Formula	Symmetry	Theory	Result
CaAu8Zn2	C2/m	DFT-r2SCAN	mean Bader charge on calcium atoms 1.41 e; mean Bader charge on gold atoms -0.34 e; mean Bader charge on zinc atoms 0.67 e
FeSi-type manganese monosilicide	-	DFT-r2SCAN	mean Bader charge on manganese atoms 0.19 e; mean Bader charge on silicon atoms -0.19 e
Sr5Cr3O12F	P63	r²SCAN+U	mean Bader charge on strontium atoms 1.67 e; mean Bader charge on chromium atoms 2.07 e; mean Bader charge on oxygen atoms -1.14 e; mean Bader charge on fluorine atoms -0.87 e
Nb3TeAt7	P3m1	r²SCAN+rVV10	mean Bader charge on niobium atoms 1.11 e; mean Bader charge on tellurium atoms -0.57 e; mean Bader charge on astatine atoms -0.39 e
Mn2Ir6B	Fm-3m, No. 225	DFT-r2SCAN	mean Bader charge on manganese atoms 1.07 e; mean Bader charge on iridium atoms -0.41 e; mean Bader charge on boron atoms 0.30 e
Rb3Cu2ZnF9	C2, No. 5	r²SCAN+U	mean Bader charge on rubidium atoms 0.90 e; mean Bader charge on copper atoms 1.43 e; mean Bader charge on zinc atoms 1.52 e; mean Bader charge on fluorine atoms -0.79 e
Rb2AuTaTe4	Fddd, No. 70	r²SCAN+rVV10	mean Bader charge on rubidium atoms 0.82 e; mean Bader charge on gold atoms -0.43 e; mean Bader charge on tantalum atoms 1.43 e; mean Bader charge on tellurium atoms -0.66 e
Fr8AmO6	R-3, No. 148	r²SCAN+rVV10	mean Bader charge on francium atoms 0.73 e; mean Bader charge on americium atoms 2.27 e; mean Bader charge on oxygen atoms -1.35 e
cubic dinitrogen tetroxide	Im-3, No. 204	r²SCAN+rVV10	mean Bader charge on nitrogen atoms 0.76 e; mean Bader charge on oxygen atoms -0.38 e
K4NiO4	P4_2/nmc, No. 137	r²SCAN+U	mean Bader charge on potassium atoms 0.82 e; mean Bader charge on nickel atoms 1.44 e; mean Bader charge on oxygen atoms -1.18 e
DyP5	P2_1/m, No. 11	DFT-r2SCAN	mean Bader charge on dysprosium atoms 1.81 e; mean Bader charge on phosphorus atoms -0.36 e
Zr2Ru3Si4	C2/c	DFT-r2SCAN	mean Bader charge on zirconium atoms 1.59 e; mean Bader charge on ruthenium atoms -1.06 e; mean Bader charge on silicon atoms 0.00 e
Pd8Au2Te	Immm	DFT-r2SCAN	mean Bader charge on palladium atoms -0.02 e; mean Bader charge on gold atoms -0.21 e; mean Bader charge on tellurium atoms 0.55 e
CsRbNpCl6	P-31c	r²SCAN+U	mean Bader charge on cesium atoms 0.90 e; mean Bader charge on rubidium atoms 0.90 e; mean Bader charge on neptunium atoms 2.37 e; mean Bader charge on chlorine atoms -0.69 e
HfZrTiNi2Pd2As4	Pm, No. 6	DFT-r2SCAN	mean Bader charge on hafnium atoms 1.70 e; mean Bader charge on zirconium atoms 1.70 e; mean Bader charge on titanium atoms 1.44 e; mean Bader charge on nickel atoms -0.21 e; mean Bader charge on palladium atoms -0.50 e; mean Bader charge on arsenic atoms -0.86 e
SrLaPt2P2	P6_3/mmc, No. 194	DFT-r2SCAN	mean Bader charge on strontium atoms 1.45 e; mean Bader charge on lanthanum atoms 1.72 e; mean Bader charge on platinum atoms -0.90 e; mean Bader charge on phosphorus atoms -0.69 e
PdAuAl	P-1, No. 2	DFT-r2SCAN	mean Bader charge on palladium atoms -0.89 e; mean Bader charge on gold atoms -1.02 e; mean Bader charge on aluminum atoms 1.91 e
Nb3MoGa	Imma, No. 74	DFT-r2SCAN	mean Bader charge on niobium atoms 0.42 e; mean Bader charge on molybdenum atoms -0.51 e; mean Bader charge on gallium atoms -0.75 e
Fr2AgInF6	Fm-3m, No. 225	DFT-r2SCAN	mean Bader charge on francium atoms 0.94 e; mean Bader charge on silver atoms 0.81 e; mean Bader charge on indium atoms 2.16 e; mean Bader charge on fluorine atoms -0.81 e
Ta3Zn3C	Fd-3m, No. 227	DFT-r2SCAN	mean Bader charge on tantalum atoms 1.08 e; mean Bader charge on zinc atoms -0.37 e; mean Bader charge on carbon atoms -2.14 e
In2UBr4F2	C2/m, No. 12	r²SCAN+rVV10	mean Bader charge on indium atoms 0.78 e; mean Bader charge on uranium atoms 2.47 e; mean Bader charge on bromine atoms -0.66 e; mean Bader charge on fluorine atoms -0.69 e
Hf4Ta2C3As3	C2/c	DFT-r2SCAN	mean Bader charge on hafnium atoms 1.84 e; mean Bader charge on tantalum atoms 1.61 e; mean Bader charge on carbon atoms -2.14 e; mean Bader charge on arsenic atoms -1.38 e
CuAlSiSe4	I-4	DFT-r2SCAN	mean Bader charge on copper atoms 0.43 e; mean Bader charge on aluminum atoms 2.20 e; mean Bader charge on silicon atoms 2.17 e; mean Bader charge on selenium atoms -1.20 e
LaNi4CuGa2	R-3m, No. 166	DFT-r2SCAN	mean Bader charge on lanthanum atoms 1.35 e; mean Bader charge on nickel atoms -0.42 e; mean Bader charge on copper atoms 0.01 e; mean Bader charge on gallium atoms 0.16 e